Calculations on Sc3Pd2Al3Si in P-62m with PBEsol yield a formation energy of -0.8 eV/atom.
With PET-OMat-S (machine-learned potential), we obtain for orthorhombic AlAuLiCa in Cmc2₁, orthorhombic a formation energy of -0.5 eV/atom.
With PET-OMat-S (machine-learned potential), we obtain for cubic InRu₂Hf in Fm-3m, cubic a formation energy of -0.4 eV/atom.
Calculations on Pt4Ag in I4/m with MACE-MPA-0 (machine-learned potential) yield a formation energy of 0.0 eV/atom.
With HSE06, we obtain for trigonal ZnGeSb in P-3m1, trigonal a formation energy of 0.1 eV/atom.
Calculations on cubic RhYTe in F-43m, cubic with vdW-DF3-opt1 yield a formation energy of -1.1 eV/atom.
Calculations on Ni2SnO4 in Fd-3m with r²SCAN (remark: not the ground state) yield a formation energy of -1.4 eV/atom.
Calculations on orthorhombic Sn₈PdCu in C222, orthorhombic with optPBE-vdW yield a formation energy of -0.1 eV/atom.
Calculations on rhombohedral Cu₃Rh₂ in R-3m, rhombohedral with optB88-vdW (remark: doubtful: it includes the strain energy of another functional's geometry) yield a formation energy of 0.0 eV/atom.
Calculations on orthorhombic Au₂SiSe₃ in Imm2, orthorhombic with r2SCAN+SOC yield a formation energy of -0.1 eV/atom.
Calculations on tetragonal CuHfSc₄ in P4/mmm, tetragonal with WC yield a formation energy of -0.1 eV/atom.
Calculations on rhombohedral Hg₃Sn₂Se₂Te₃ in R3m, rhombohedral with r2SCAN+rVV10 yield a formation energy of -0.2 eV/atom.
Calculations on CuGaO2 in I-42d with PBEsol yield a formation energy of -1.2 eV/atom.
As measured, HfSi (Pnma) has a formation enthalpy of -34 kcal/mol, or -0.737 eV/atom (298 K, listed as formation energy). With HSE06, we obtain for orthorhombic HfSi in Cmcm, orthorhombic (remark: doubtful: it includes the strain energy of another functional's geometry) a formation energy of -0.9 eV/atom.
With BEEF-vdW, we obtain for hexagonal Cu₂Sr in P6/mmm, hexagonal a formation energy of -0.1 eV/atom.
Calculations on Ta2NbPt in P4/mmm with r2SCAN+SOC yield a formation energy of -0.4 eV/atom.
Calculations on L21 SnFeCo₂ with r²SCAN yield a formation energy of -0.1 eV/atom.
Calculations on tetragonal GaAgZr₄ in I422, tetragonal with PBEsol yield a formation energy of -0.2 eV/atom.
Calculations on SrFe2PAs in I4mm with LAK (remark: doubtful: it includes the strain energy of another functional's geometry) yield a formation energy of -0.3 eV/atom.
Calculations on trigonal HfSn₂S₃Se₃ in P3m1, trigonal with LDA yield a formation energy of -0.8 eV/atom.
Calculations on orthorhombic Cu₂CaGeS₄ in I222, orthorhombic with PBEsol yield a formation energy of -0.8 eV/atom.
With AM05, we obtain for tetragonal SnMnIn in P4/nmm, tetragonal a formation energy of 0.1 eV/atom.
Calculations on monoclinic Zr₂VSe₅S in Cm, monoclinic with PET-OMat-S (machine-learned potential) (remark: doubtful: it includes the strain energy of another functional's geometry) yield a formation energy of -1.1 eV/atom.
Calculations on monoclinic Zn₂HgCd₃Te₅Se in Cm, monoclinic with PBEsol+D3(BJ) (remark: doubtful: it includes the strain energy of another functional's geometry) yield a formation energy of -0.3 eV/atom.
Calculations on monoclinic Cu₂AuPtPd in Cm, monoclinic with r²SCAN yield a formation energy of -0.1 eV/atom.
With PBEsol, we obtain for cubic SnRu in P2₁3, cubic a formation energy of -0.1 eV/atom.
With r²SCAN, we obtain for TiAg3Se4 in P-43m a formation energy of -0.5 eV/atom.
With r²SCAN, we obtain for tetragonal Ga₄AlN₅ in I4/m, tetragonal a formation energy of -0.4 eV/atom.
With rev-vdW-DF2, we obtain for orthorhombic CuPdCa in Imma, orthorhombic (remark: doubtful: it includes the strain energy of another functional's geometry) a formation energy of -0.5 eV/atom.
Calculations on In5Sb3Te3 in Pmm2 with LDA yield a formation energy of -0.2 eV/atom.
With HSE06, we obtain for TiSn in P6/mmm (remark: doubtful: it includes the strain energy of another functional's geometry) a formation energy of -0.3 eV/atom.
With LAK, we obtain for orthorhombic Sn₂YLa in Amm2, orthorhombic a formation energy of -0.7 eV/atom.